Calculated properties

Calculations on HCl/4H-SiC(11-20) at 7.5 HCl nm⁻², from the clean surface (cell area 1.07 nm²) with r²SCAN+rVV10 (remark: from a provisional projection) yield a mean ICOHP of the intact back bonds to Si before the modification (surface C bonded to 1 H of the added atoms) of -8.61 eV and a mean ICOHP of the intact back bonds to Si after the modification (surface C bonded to 1 H of the added atoms) of -7.41 eV.

Calculations on bare buckled-dimer Si(100), p(2×2) cell, following iodine adsorption to 1.7 × 10¹⁴ cm⁻² (cell area 1.18 nm²) with r²SCAN+rVV10 (remark: from a provisional projection) yield a mean ICOHP of the intact back bonds to Si before the modification (surface Si bonded to 1 I of the added atoms) of -5.59 eV and a mean ICOHP of the intact back bonds to Si after the modification (surface Si bonded to 1 I of the added atoms) of -5.22 eV.